Simulation summary

With transition-state theory on r2SCAN+rVV10, we obtain for a single Co adatom on Cu(110) (remark: this method missed its lab check on barriers; the prefactor is assumed, and may be tenfold off) an adatom hop rate per path along the easy diffusion direction at 25 °C of 4.9e+06 s⁻¹, an adatom hop rate per path along the easy diffusion direction at 100 °C of 7.6e+07 s⁻¹, an adatom hop rate per path along the easy diffusion direction at 250 °C of 1.7e+09 s⁻¹ and an adatom hop rate per path along the easy diffusion direction at 400 °C of 9.8e+09 s⁻¹.